Computed values

crystal	symmetry	case	experimental value	method	remark	result
Ni3Ti-type TiPt<sub>3</sub>	-	(0001)-plane biaxial strain: -1%	-	r²SCAN-L	doubtful: the average over energy may be far from the value at the Fermi level itself, and can even change the other way	density of states within about 0.4 eV of the Fermi energy 0.558 states/eV per atom
La<sub>3</sub>CuZn<sub>2</sub>CdSi<sub>2</sub>	No. 38	same cell size and shape as Sc<sub>3</sub>CuZn<sub>2</sub>CdSi<sub>2</sub>	-	r2SCAN meta-GGA	-	density of states within about 0.2 eV of the Fermi energy 0.494 states/eV per atom
CdZnSSe	P63mc	-1% biaxial strain in the (10-10) plane	-	r2SCAN meta-GGA	-	strain energy per atom 1.683 meV per atom; average of the two in-plane principal stresses (tension taken as positive) -0.956 GPa
Bi4SSeTe4	Cm	-	-	DD-RSH-CAM	-	calculated lowest direct bandgap 0.955 eV
MnS<sub>2</sub> (manganese disulfide)	No. 186	-	MnS2 (hauserite, Pa-3): formation enthalpy = -223.8 kJ/mol (298.15 K)	r²SCAN+rVV10	-	formation energy -0.9 eV atom⁻¹
ZrSn<sub>2</sub>SSe<sub>5</sub>	No. 156	-	-	r²SCAN+rVV10	-	harmonic average of the effective mass of holes over crystal directions 0.905 m0
PtCo<sub>7</sub>	No. 187	-	-	OFR2	-	density of states within about 0.2 eV of the Fermi energy 0.812 states/eV per atom; spin polarization ratio near the Fermi energy -62.03 %; highest spin moment of any atom 1.717 μB
Mg<sub>5</sub>Pt<sub>6</sub>Al	No. 71	-	-	r2SCAN meta-GGA	-	Debye temperature Θ<sub>D</sub> from the average sound velocity 332.7 K